crystal; symmetry; case; method; electron affinity [eV]; observed
CdN₂Si; R3m; (112̄0) facet, 7.8 Å film; PBEsol; 4.65; -
LiH; Fm-3m; (001) surface, 4.0 Å film; PBE0@PBE; 1.29; -
WSSe; P-3m1; sheet, 2 layers; PBE+D3(BJ); 3.41; -
Pb₄S₅Sn; I4/mmm; (100) facet, 8.5 Å film; HSEsol; 3.21; -
BiNaS₂; R3̄m; (112̄0) facet, 4.0 Å film; LDA; 2.84; -
sinoite (N₂OSi₂); -; (010) facet, 5.5 Å film; PBE; 3.80; -
orthorhombic MgN₂Si; -; (010) facet, 9.7 Å film; PBEsol; 2.60; -
Al₂O₃; R3m; (112̄0) facet, 9.1 Å film; HSE06@PBE; 3.06; Al2O3 (phase not stated): electron affinity 1 eV